Formula & Space group & Case & Method & Ionisation energy [eV] \\
\hline
BaGaSbF & P4/nmm, #129 & (1 0 0) surface, 9.6 Å film & HSE06 hybrid DFT & 3.59 \\
NaMg$_{2}$AlS$_{4}$ & I$\bar{4}$2m, #121 & (1 0 0) surface, 12.0 Å film & BLYP & 5.76 \\